Computed values

Calculations on an F atom (in F4W; bonded to W; accepting an H bond from O; one of 3 alike) of the adsorbed product of the step O-H* + O-WF5* → (O)2WF4* + HF (earlier: WF6 binds at O-H and loses F as HF) on amorphous InGaZnO<sub>4</sub> with 6.9 OH groups/nm² (surface coverage 0.86 nm⁻²) with HSE06 ΔSCF on r2SCAN+rVV10 geometries (remark: not checked against measurements; one small patch, and a learned potential made the glass; the surface is metastable, as it has a lower form; the product may have lower forms) yield an E<sub>B</sub>(F 1s) − E<sub>B</sub>(F 1s, F bonded to W in WF<sub>6</sub> gas) of -3.45 eV.
With GGA-PBEsol, we obtain for the band of the O-H stretch of hydrogen-bonded OH bonded to Hf and Si (one mode per cell) at the reacting site after the step O-H* + (O)2Hf(NEtMe)2* → (O)3Hf(NEtMe)* + HNEtMe (earlier: Hf(NEtMe)4 binds at O-H and loses NEtMe as HNEtMe, then the grafted group loses NEtMe as HNEtMe to another O-H) on amorphous SiO2 with 4.1 OH per nm² (1.5 nm² cell) (remark: not checked against measurements; one small patch, and a learned potential made the glass; the product may have lower forms; rough, from few k-points) an I<sub>IR</sub> per cell (in-plane, x + y) of 980 km/mol.